Calculated properties

According to r²SCAN, Fe substituting for Co in fluorite-type CoSi2 (space group Fm-3m) (1 in 8) has a D(E) averaged from about 0.4 eV below to about 0.4 eV above EF of 0.383 states/eV per atom.